Compound & Symmetry & System & Method & Remark & Result \\
\hline
cubic double perovskite Sr$_{2}$AlTaO$_{6}$ & - & Y$_{\mathrm{Sr}}$, 25% Y-doped & r²SCAN & - & length of lattice vector a 7.757 Å; mean dopant-site bond length (CN = 12) 2.704 Å; ΔV/V (per-atom volumes) -1.144 % \\
PbVAsO$_{6}$(11$\bar{2}$0) & P312, trigonal & 5.0-Å-thick slab & DFT-LDA & - & IP 8.11 eV \\
Sn2MnTe4 & C2/m & (100) surface, 13.5 Å film & GGA-PBEsol & - & E$_{vac}$ − E$_{F}$ 4.42 eV \\
Ta$_{3}$NbC$_{2}$N$_{2}$ & P$\bar{6}$m2, hexagonal & Ta$_{\mathrm{Nb}}^{0}$, 32-atom host supercell & HSE & - & near-Fermi-level density of states (DOS, window half-width ≈ 0.4 eV) 0.418 states/eV per atom \\
Bi$_{3}$AsTe$_{3}$(010) & P2$_{1}$/m, monoclinic & 10.8-Å-thick slab & HSE & - & E$_{vac}$ − E$_{F}$ 4.61 eV \\
Ti$_{2}$Nb$_{2}$CN$_{3}$(010) & C2/m, monoclinic & 7.6-Å-thick slab & HSE & - & E$_{vac}$ − E$_{F}$ 3.18 eV \\
Si$_{4}$CGe$_{3}$ & Pmm2, orthorhombic & V$_{\mathrm{Ge}}^{0}$ (site 1 of 2), 32-atom supercell, elemental reference states & MS0 & doubtful: it includes the strain energy of another functional's geometry & formation energy 2.58 eV \\
FeNi$_{5}$Ga$_{2}$(100) & I4/mmm, tetragonal & 7.3-Å-thick slab & r²SCAN & - & near-Fermi-level density of states (DOS, window half-width ≈ 0.2 eV) 0.677 states/eV per atom; electron spin polarization in an energy window around E$_{F}$ -48.88 %; highest spin magnetic moment among all atomic sites 3.329 μB \\